| crystal | symmetry | method | nearest-neighbour Sc–N distance [Å] | nearest-neighbour Y–N distance [Å] |
|---|---|---|---|---|
| YSc5N6 | C2/m | DFT-r2SCAN | 2.21 | 2.35 |